Calculated properties

compound & space group & system & method & remark & result \\
\hline
HfTiCrMn$_3$ & R3m & double counting: fixed, bands: pbesol, kelvin: 600 & PBEsol+DMFT at 600 K with a fixed double counting & - & DMFT magnetic-ion character of the band-edge states (lesser of the two edge values, 0 if there is no gap or a broad band defines it) 0.00 % \\
MgNi10Fe14O32 & C2/m & - & r²SCAN & - & average volume per atom 10.1 Å3/atom \\
MgB2C2 & Pnnm & (100) surface & r²SCAN & may be polar & specific surface energy 1.82 J/m² \\
Na$_2$BeO$_2$ & I$\bar{4}$2d & - & r²SCAN & - & formation energy -1.91 eV atom⁻¹ \\
Sc$_2$CHF & P$\bar{3}$m1 & - & r2SCAN+rVV10 & - & total magnetic moment per atom 0.00 μ_B/atom \\
LiCuP$_2$N$_4$ & I$\bar{4}$ & - & derived from r2SCAN and from AFQMC on cohesion (with the RPA's size correction) & - & cohesive energy density (CED) by auxiliary-field QMC 0.486 eV/Å³ \\
rhombohedral LaCuO$_3$ & - & - & HSE06 & - & maximum on-site magnetic moment 0.99 μ_B; magnetization 0.00 T \\
W5AuBi & P3m1 & - & r²SCAN & - & average volume per atom 18.7 Å3/atom \\